First-principles data

compound	space group	system	theory	remark	result
SiSn	Cm	In substituting for Si (site 5 of 5), 1 in 15	BLYP	doubtful: it includes the strain energy of another functional's geometry	ΔE_sub 0.14 eV
3R-CaSi2	R-3m	(10-11) surface, 19.4 Å film	revPBE	-	surface energy per unit area 0.88 J m-2
RhCo(11-20) surface	#187	6.5 Å film	PBEsol	-	workfunction 4.54 eV
GaBP2	R3m	Mg substituting for Ga, 1 in 7	LDA	-	a-axis lattice constant 3.457 Å; length of lattice vector c 17.81 Å; average bond length at the dopant site (4 nearest neighbors) 2.347 Å; relative variation of the volume per atom 0.143 %